Computed values

vacant O site in amorphous InGaZnO4, site mean / HSE06 (remark: a learned potential made the glass; probably too shallow; leaves out levels buried in the valence band, so may be too shallow; some of its traps are shallow in r2SCAN, and may ionise in a larger cell) / filled Kohn-Sham defect level relative to the conduction band minimum (charge 0) -1.27 eV